| formula | symmetry | case | theory | remark | result |
|---|---|---|---|---|---|
| a-GaZnO (Ga:Zn = 5:1) | - | O atom (bonded to 3 Ga; 3.88 Å from the defect) at an O vacancy (charge +2; the missing O was bonded to 3 Ga; nearest metals Ga at 2.3 Å, Ga at 2.3 Å, Ga at 2.9 Å, Ga at 3.0 Å and Zn at 3.3 Å) | LAK on r2SCAN geometries | such values missed their lab check; a learned potential made the glass; includes a lasting rearrangement of the glass | quadrupole coupling C_Q of ¹⁷O 4.19 MHz |
| wurtzite GaN | P6₃mc | substitutional calcium impurity at the gallium site next to a substitutional calcium impurity at the gallium site, charge -1, spin 1/2, about Cs symmetry, nucleus: N with 4 Ga at 1.93 to 1.96 Å, 2.94 Å from the atom with the most spin, mean of 2 alike | r2SCAN on HSE06 geometries | in a test radical the isotropic part was over 25% off the all-electron value | isotropic ¹⁴N hyperfine coupling a 4.52 MHz; axial ¹⁴N hyperfine coupling b (A∥ = a + 2b) 2.79 MHz |
| Si vacancy near the SiO₂/Si(001) interface (model 3) | - | depth 2.1 Å in Si (interface 1), site coordinated by 4 Si | HSE06 | one site in one model; one charge is only metastable; the defect moves or rebonds away from this site; includes a wider rearrangement of the stack; its rebonding leaves an atom further out short of a bond; this method missed its lab check; includes rebonding | mass-weighted displacement ΔQ between the charge states (-1/-2) 10.6 amu^½ Å |
| 4H-SiC | P63mc | Be on Si's site next to Ti on Si's site, on the hexagonal site of Si and the quasi-cubic site of Si, net spin 1 μB at charge -1 and 0 μB at charge -2 | DD-r2SCAN + one-dimensional multiphonon theory with HSE06 coupling | the carrier changes its orbital on the way; such values missed their lab check badly, and real capture can be far faster | direct multiphonon capture cross-section at 300 K (electron capture at charge -1) 4.2e-23 cm² |